DFT results

Zn2Al3GaO8 [R-3m] | HSE06 (remark: doubtful: it includes the strain energy of another functional's geometry) | ΔH_mix relative to ZnGa2O4 (Fd-3m) and ZnAl2O4 (Fd-3m): 5.662 meV atom⁻¹